Simulation summary

α-cristobalite SiO2(101) with 4.9 single silanols per nm², O atom (in a molecule with no bond to the surface; bonded to C; accepting 2 H bonds from O) of intact adsorbed butanal, coverage 0.61 per nm² by r2SCAN on r2SCAN+rVV10 geometries (remark: at best metastable, as a reacted form is lower) -> atoms-in-molecules (AIM) charge on O in the ground state -1.19 e, Bader atomic charge q(O) in the core-hole final state, hole charge counted -0.68 e, screening electrons gained by the adsorbate with the core hole (Bader count, which overstates charge transfer) 0.11